Formula; Symmetry; System; Functional; Remark; Result
InMoCa2N; #123; -; HSE06; -; calculated band gap 0.00 eV
Pt2FeMg; #123; +1% equibiaxial strain in (001), other strain components zero; r²SCAN; without LO-TO splitting; highest phonon wavenumber at q = 0 (without LO–TO splitting) 296 1/cm
Bi3Cd4Cs; #123; -; HSE06; -; V/N 34.6 A^3/atom
rutile GeO2; P42/mnm; -1.5% biaxial strain in the (110) plane; optB88-vdW; -; "strain energy 8.150 meV per atom; average in-plane stress (tensile positive) -9.082 GPa"